Calculations on BiInTe (Pnma) with HSE yield a calculated least direct gap of 0.96 eV and a calculated band gap with spin-orbit coupling of 0.35 eV.
With r²SCAN, we obtain for the GdPd$_{3}$ (111) surface (No. 221) a work function of 3.95 eV.
Calculations on a neutral missing Cu atom in Cu$_{2}$ZnSiTe$_{4}$ (No. 82) (Cu-rich chemical potentials) with r²SCAN yield a defect formation energy of 0.14 eV.
Calculations on Gd$_{2}$C (No. 166) with optB86b-vdW yield a density of 7.83 g/cm³, an energy above competing phases of -83 meV/atom and a states at Fermi level of 0.75 per eV per atom.